Computed values

| compound | case | method | remark | average length of the stretching bonds [Å] |
|---|---|---|---|---|
| α-cristobalite SiO2(101) with 4.9 single silanols per nm² | band of the Mg-O stretch of OH2 bonded to Mg (one mode per cell) at the reacting site before the step Mg-O-H* + HfCl4 → Mg-O-HfCl3* + HCl (earlier: MgCp2 binds at O-H and loses Cp as CpH, then H2O replaces the grafted group's Cp with OH, releasing CpH), 1.6 nm² cell | rev-vdW-DF2 | other bonds also changed, which the equation doesn't show | 2.010 |